First-principles data

HSE06 predicts that a C DB with three Si nearest neighbours near the interface of SiO2/4H-SiC, polar faces (0.8 Å into the 4H-SiC from interface 2, the C face, (000-1), of 4H-SiC against SiO2, total charge +1, reaction: among the atoms of C-H + H on an anion, a step that breaks O-H and forms C-H) (remark: one path at one site in one model; this method missed its lab check) has a final-state energy vs. isolated neutral dangling bond + H2(g) + hole at the VBM of 4H-SiC of -1.98 eV.